First-principles data

WBaN3 (P1) by r²SCAN => average Bader volume per Ba atom 27.1 Å^3, average Bader volume per W atom 13.2 Å^3, average Bader volume per N atom 18.5 Å^3